NbMo3 in Fm-3m by DFT (PBEsol) => C44 90.09 GPa, ν (Hill average) 0.310, vL (polycrystal) 6.369 km s⁻¹, speed of sound (shear waves, polycrystal) 3.342 km s⁻¹, θD from the mean sound velocity 443.5 K
Hg5Mg3S6Se2 in P3m1, trigonal by PET-OMat-S (machine-learned potential) => C44 14.42 GPa, ν (Hill average) 0.347, vL (polycrystal) 3.546 km s⁻¹, speed of sound (shear waves, polycrystal) 1.714 km s⁻¹, θD from the mean sound velocity 192.5 K
AlAgSc2 in P4/mmm, tetragonal by PET-OMat-S (machine-learned potential) => C44 64.41 GPa, ν (Hill average) 0.299, vL (polycrystal) 5.159 km s⁻¹, speed of sound (shear waves, polycrystal) 2.763 km s⁻¹, θD from the mean sound velocity 339.2 K
MgCd4Hg3Se8 in P3m1 by DFT (PBEsol) => C44 12.13 GPa, ν (Hill average) 0.372, vL (polycrystal) 3.327 km s⁻¹, speed of sound (shear waves, polycrystal) 1.500 km s⁻¹, θD from the mean sound velocity 165.5 K
PtNiRh4La2B2 in I4/mmm, tetragonal by SevenNet-l3i5 (machine-learned potential) => C44 22.05 GPa, ν (Hill average) 0.402, vL (polycrystal) 4.494 km s⁻¹, speed of sound (shear waves, polycrystal) 1.822 km s⁻¹, θD from the mean sound velocity 245.7 K
PbZnP2 in P-4m2, tetragonal by PET-MAD-S 1.6 (machine-learned potential) => C44 41.64 GPa, ν (Hill average) 0.286, vL (polycrystal) 4.302 km s⁻¹, speed of sound (shear waves, polycrystal) 2.353 km s⁻¹, θD from the mean sound velocity 270.8 K
Ge3Pb6C in R3m, rhombohedral by PET-OMAD-S (machine-learned potential) => C44 6.83 GPa, ν (Hill average) 0.401, vL (polycrystal) 2.524 km s⁻¹, speed of sound (shear waves, polycrystal) 1.028 km s⁻¹, θD from the mean sound velocity 110.7 K
ordered Si0.3Ge0.7 in R3m, rhombohedral by PET-OMAD-S (machine-learned potential) => C44 38.40 GPa, ν (Hill average) 0.247, theoretical Vickers hardness (Hv, empirical model) 6.497 GPa, vL (polycrystal) 5.333 km s⁻¹, speed of sound (shear waves, polycrystal) 3.091 km s⁻¹, θD from the mean sound velocity 365.3 K
Ti2SSe3 in P-3m1 by rVV10 => C44 13.03 GPa, ν (Hill average) 0.244
RuZn2 in P4/mmm by hybrid DFT (HSE06) => C44 60.81 GPa, ν (Hill average) 0.312, vL (polycrystal) 4.996 km s⁻¹, speed of sound (shear waves, polycrystal) 2.610 km s⁻¹, θD from the mean sound velocity 336.7 K
Zn3HgSeTe3 in P3m1, trigonal by PET-OMat-S (machine-learned potential) => C44 16.18 GPa, ν (Hill average) 0.310, vL (polycrystal) 3.296 km s⁻¹, speed of sound (shear waves, polycrystal) 1.730 km s⁻¹, θD from the mean sound velocity 185.8 K
Ga2InSb3 in I-4m2, tetragonal by DFT (PBEsol) => C44 32.85 GPa, ν (Hill average) 0.272, theoretical Vickers hardness (Hv, empirical model) 3.906 GPa, vL (polycrystal) 3.837 km s⁻¹, speed of sound (shear waves, polycrystal) 2.146 km s⁻¹, θD from the mean sound velocity 227.6 K